DFT results

Task: estimate the PBEsol ΔSCF on HSE06 geometries result for a Si atom (bonded to 1 Br at 2.22 Å and 3 Si at 2.32 to 2.40 Å; bonded to the added Br; 0.9 Å into the Si from the interface) at a Si dangling bond (backed by three Si, a model of the Pb1 centre) with added Br (charge 0; at the interface) in a stack of SiO<sub>2</sub>/Si(001) interface (remark: atoms' shifts narrowly missed their lab check; one small model of the interface; the frozen core made Si's shifts 12% too large in test molecules).
Answer: Si 2p core-level shift relative to the mean binding energy inside defect-free Si 0.71 eV, initial-state term of the Si 2p XPS chemical shift, measured from the mean peak position within the Si layer of the defect-free model 0.45 eV and final-state shift ΔE<sub>FS</sub>(Si 2p) from the mean line inside defect-free Si 0.26 eV

Task: estimate the r2SCAN ΔSCF on HSE06 geometries result for a Si atom (bonded to 3 N at 1.67 to 1.70 Å and 1 Se at 2.72 Å; bonded to the added Se; 5.8 Å into the amorphous Si3N4 from the other interface) at an N dangling bond (backed by two Si) with Se in place of the N (charge +2; 5.3 Å into the amorphous Si3N4 from the interface) in a stack of SiO<sub>2</sub>/Si<sub>3</sub>N<sub>4</sub> stack (remark: atoms' shifts narrowly missed their lab check; one small model of the interface; the frozen core made Si's shifts 12% too large in test molecules).
Answer: E<sub>B</sub>(Si 2p, with defect) − E<sub>B</sub>(Si 2p, same atom without defect) 1.36 eV

Task: estimate the r2SCAN ΔSCF on HSE06 geometries result for a Si atom (bonded to 4 O at 1.57 to 1.65 Å; 3.5 Å from the defect's centre; 0.9 Å into the amorphous SiO2 from the interface) at an O vacancy with 2 Al in place of Hf and Zr beside it (charge 0; 1.1 Å into the orthorhombic Hf0.5Zr0.5O2 from the interface) in a stack of amorphous SiO<sub>2</sub> with an orthorhombic Hf<sub>0.5</sub>Zr<sub>0.5</sub>O<sub>2</sub>(100) overlayer (remark: atoms' shifts narrowly missed their lab check; one small model of the interface; the alloy is an ordered stand-in; the frozen core made Si's shifts 12% too large in test molecules).
Answer: E<sub>B</sub>(Si 2p, with defect) − E<sub>B</sub>(Si 2p, same atom without defect) 0.28 eV

Q: What does HSE06 ΔSCF give for an added Si atom (bonded to 4 Si at 2.15 to 2.17 Å; 3.7 Å into the 4H-SiC from the interface) at Si on C's site (charge 0; 3.7 Å into the 4H-SiC from the interface) in a stack of SiO<sub>2</sub> on a 4H-SiC(11-20) substrate (remark: atoms' shifts narrowly missed their lab check; one small model of the interface; the frozen core made Si's shifts 12% too large in test molecules)?
A: The Si 2p core-level shift relative to the mean binding energy inside defect-free 4H-SiC is -3.00 eV.

Task: estimate the PBEsol ΔSCF on HSE06 geometries result for a Si atom (bonded to 1 H at 1.44 Å and 3 O at 1.59 to 1.60 Å; bonded to the added H; 1.9 Å into the amorphous SiO2 from the interface) at an N vacancy with added 2 H (charge 0; spin moment 1 μB; 0.3 Å into the amorphous SiO2 from the interface) in a stack of SiO2 on GaN(1-100) (remark: atoms' shifts narrowly missed their lab check; one small model of the interface; the mean of any spin-split line; atoms move off their sites; a lower structure may be missing; the frozen core made Si's shifts 12% too large in test molecules).
Answer: E<sub>B</sub>(Si 2p, with defect) − E<sub>B</sub>(Si 2p, same atom without defect) -0.27 eV